{"compound": "tungsten-doped Zn2SnO4 (P4122) with W substituting on 3.12% of Zn sites (7.7×10²⁰ cm⁻³)", "system": "neutral dopant in a periodic supercell, site coordinated by 6 O, undoped r2SCAN lattice parameters, site symmetry 2, without SOC", "method": "TASK on r2SCAN geometries", "remark": "not checked against measurements", "εF − εc [eV]": 0.873}
{"compound": "Zn grain boundary diffusion along the Σ9 (221)[1-10] symmetric tilt boundary in fcc Rh", "method": "r2SCAN", "remark": "this method missed its lab check", "migration energy of the substitutional zinc–rhodium vacancy complex along [1-10] [eV]": 1.04, "migration energy of the substitutional zinc–rhodium vacancy complex along [11-4] [eV]": 1.15, "migration activation energy Em of interstitial(cy) Zn parallel to [1-10] [eV]": 0.81, "migration activation energy Em of interstitial(cy) Zn parallel to [11-4] [eV]": 1.86}
{"compound": "the reaction CH3O* → CH3* + O* on Al-terminated NiAl(100)", "method": "optB88-vdW//rev-vdW-DF2", "remark": "not checked against measurements", "ΔE_rxn (species adsorbed separately) [eV]": -1.35}
{"compound": "Re at the Σ5 (210)[001] symmetric tilt grain boundary in fcc Cu", "system": "one solute atom per 0.86 nm²", "method": "RPBE", "remark": "only its sign in r2SCAN was checked against measurements", "Rice-Wang strengthening energy per solute atom (positive = strengthening, negative = embrittling), solute left at its as-cleaved site [eV]": 1.46}
{"compound": "fluorinated β-Ga2O3(010) with 11.6×10¹⁴ F/cm²", "system": "ligand transfer F* + SiCl2(CH3)2 → Cl* + SiFCl(CH3)2, which hands Cl to a top Ga atom (originally bonded to 3 F and 2 O), A = 1.37 nm² per surface cell", "method": "r2SCAN+rVV10", "remark": "this method missed its lab check on barriers; the surface is metastable, as it has a lower form", "energy barrier from the adsorbed state [eV]": 0.17, "relative energy of the transition state, with the separated reactants as zero [eV]": -0.80, "reverse reaction barrier with the products still adsorbed [eV]": 0.42}
{"compound": "Fe_ad on free-standing ML 2H-MoSe2", "method": "rev-vdW-DF2", "remark": "not checked against measurements", "binding energy of the free neutral atom to the sheet (positive if bound) [eV]": 1.86}
{"compound": "near-interface As vacancy at Al2O3 on As-terminated GaAs(001)", "system": "9.4 Å into the GaAs from interface 1, the upper As-terminated (001) face of GaAs against Al2O3, at a site bonded to 4 Ga", "method": "HSE06", "remark": "one site in one model; a metastable level; this method missed its lab check; includes rebonding", "vertical CTL from q = +1 to q = 0 with respect to the GaAs VBM [eV]": 1.15, "reorganization energy in the final charge state, q = +1 → 0 [eV]": 0.39, "vertical CTL from q = 0 to q = +1 with respect to the GaAs VBM [eV]": 0.38, "reorganization energy in the final charge state, q = 0 → +1 [eV]": 0.38, "ΔQ (+1/0) [amu^½ Å]": 5.9}
{"compound": "clean surface of HfO2 in the amorphous phase", "system": "O atom (in C2H3O2; bonded to C, and to Hf of the surface) of reacted acetic acid (split into C2H3O2 (on Hf) and H (on O)), adsorbed at an areal density of 0.84/nm²", "method": "HSE06 ΔSCF on r2SCAN+rVV10 geometries", "remark": "not checked against measurements; one small patch, and a learned potential made the glass; other products may be lower", "ΔBE(O 1s) vs. O bonded to C in AcOH(g) [eV]": -1.11}
{"compound": "β-ZrF4(100) with one additional formula unit of ZrF4", "system": "ligand transfer F* + Si(CH3)3(NMe2) → NMe2* + SiF(CH3)3, which hands NMe2 to the added Zr atom (originally bonded to 6 F), A = 1.54 nm² per surface cell", "method": "ωB97M-V//r2SCAN+rVV10", "remark": "not checked against measurements", "pre-reaction adsorption energy, negative for a bound state [eV]": -1.44, "E_rxn, isolated reactants to isolated products [eV]": -0.08, "ΔE from separated reactants to adsorbed products, prior to desorption [eV]": -1.09, "E_des of the gaseous product [eV]": 1.02, "E_rxn for the most stable form of the surface found, isolated reactants to isolated products [eV]": -0.27}
{"compound": "C", "space_group": "Fd-3m", "system": "W on C's site, charge 0, spin 1, about Td symmetry, nucleus: C with 4 C at 1.54 Å, 3.57 Å from the atom with the most spin, mean of 6 alike", "method": "DD-PBE0 on HSE06 geometries", "¹³C isotropic hyperfine parameter a_iso [MHz]": 0.00, "b(¹³C) (where A∥ = a + 2b) [MHz]": 0.43, "net unpaired spin inside the atomic Voronoi polyhedron [electrons]": 0.000}
{"compound": "added Mn atom in a-Si2N2O", "system": "charge state +1, EF at midgap, averaged over the lowest-energy site of each cell", "method": "r2SCAN", "remark": "not checked against measurements; a learned potential made the glass; the guest binds to a flaw of the glass in some cells", "solution energy with bulk manganese as the reference state [eV]": 1.07, "solution energy relative to a free Mn atom [eV]": -2.15}
{"compound": "a-In-Zn-O (cation ratio In:Zn = 1:5)", "system": "O atom (bonded to 4 Zn; 3.64 Å from the defect) at interstitial H (charge -1; as a hydroxyl; nearest metals Zn at 2.4 Å, Zn at 2.4 Å, Zn at 2.6 Å, Zn at 2.8 Å and In at 2.9 Å)", "method": "r2SCAN", "remark": "not checked against measurements; a learned potential made the glass; it may ionize in a larger cell; metals trap two of the electrons, and in HSE06 such forms are almost never as stable as charge +1; without the cell's charged background, about 0.2 eV higher per unit of positive charge; with the core hole its sign may differ", "initial-state chemical shift of the O 1s binding energy from its mean in the defect-free film [eV]": 0.31, "O 1s BE shift (initial state only, same atom, defective minus pristine) [eV]": 0.11}